## otherwise hydrogen-covered silicon (001)-(2×1) surface with SB steps in the rebonded configuration, reaction SiH4(g) → SiH3* + H* (dissociative adsorption) at the two atoms of the upper terrace's last dimer (bare Si and bare Si), 4.73 nm² cell
RPBE//r2SCAN+rVV10 results
remark: not checked against measurements
binding energy before reaction (negative if bound): 0.17 eV
ΔE_rxn from the separated reactants to the product: -1.81 eV

## hydroxylated (101) surface of α-cristobalite SiO2, 4.9 OH nm⁻², all single silanols, reaction O-TaCl4* + GeH4 → O-TaHCl3* + GeH3Cl (ligand swap with a co-reactant; following O-H* + TaCl5 → O-TaCl4* + HCl; the grafted Ta is bonded to one O and one OH of the surface), 1.63 nm² cell
HSE06-D3(BJ)//r2SCAN+rVV10 results
remark: not checked against measurements
binding energy before reaction (negative if bound): -0.37 eV
ΔE_rxn from the separated reactants to the separated products: 0.75 eV
E_rxn at the most stable site found (separated products vs. separated reactants): 0.64 eV
reaction energy excluding product desorption (separated reactants to adsorbed products): 0.29 eV
E_des (product): 0.46 eV